DFT results

crystal	symmetry	system	functional	remark	result
C4 Nb2 Si1 Ti1	No. 156	[11-20] axis strained uniaxially by +0.8%	HSE06	-	mean atomic volume 13 Å3/atom
Al1 N5 Sc4	No. 87	-	r2SCAN	-	harmonic average of the effective mass of holes over crystal directions 0.385 m₀; VRH shear modulus G 163.7 GPa; E_Hill 392.9 GPa; stiffness matrix element C11 422.1 GPa; stiffness matrix element C12 119.8 GPa
Al2 N4 Sc1 Y1	No. 10	-	PBEsol	-	ΔHf -1.5 eV/atom
Mg3 Mn3 Se4 Te2	No. 156	biaxially strained by +3% in the (0001) plane	HSE06	not the ground state	magnetic moment 1.2 μ_B/atom
Br6 K2 La1 Rb1	No. 146	biaxially strained by +0.5% in the (0001) plane	r2SCAN	-	lowest ω_opt(Γ) (< 0 if imaginary) 36.41 cm-1; average electronic part of the relative permittivity 2.545; n∞ (orientational average) 1.595; Δn (ne − no) -0.003
F6 Sr1 Zn2	No. 162	[1-100] axis strained uniaxially by +2%	r2SCAN	-	εs 8
In5 P3 Sb2	No. 44	-	PET-OMAD-S (machine-learned potential)	-	VRH shear modulus G 24.03 GPa; E_Hill 62.59 GPa; VRH Poisson's ratio 0.302; hardness (Vickers, empirical estimate) 3.629 GPa; longitudinal acoustic velocity (polycrystalline average) 4.010 km/s; transverse sound velocity vt of the polycrystalline aggregate 2.135 km/s
B1 Ga1 Li2 Se4	No. 82	at the lattice parameters of Li2GaBS4	r2SCAN	-	theoretical bandgap 2.4 eV
NaZnCl3	R-3	-	HSE06	-	mean atomic volume 23 Å3/atom
BaSrCd2F8	Cm	-	r2SCAN+D3(BJ)	-	average electronic part of the relative permittivity 2.332; n∞ (orientational average) 1.527
Au1 Ge1 Mn2	No. 123	-	PBEsol	-	stiffness matrix element C12 124.5 GPa; stiffness matrix element C13 120.5 GPa; stiffness matrix element C33 234.3 GPa; stiffness matrix element C44 74.27 GPa; largest atomic spin magnetic moment 2.711 μB; VRH Poisson's ratio 0.319
C3 Mo1 Si2	No. 44	-	r2SCAN	without LO-TO splitting	top zone-centre optical mode 800 cm-1
Cd2 Hg1 Mg3 S6	No. 156	-	r2SCAN	-	ΔHf -1.1 eV/atom
Ga1 Mg2 Si1	No. 38	-	HISS	-	theoretical bandgap 0.0 eV
Hf1 In2 Pt2	No. 12	-	PBEsol	-	theoretical bandgap 0.0 eV
Mg1 Pt2 Sn1	No. 139	-	MACE-MPA-0 (machine-learned potential)	doubtful: it relaxed to a cell whose proportions differ from the given one's by over 8%; without LO-TO splitting	top zone-centre optical mode 268 cm-1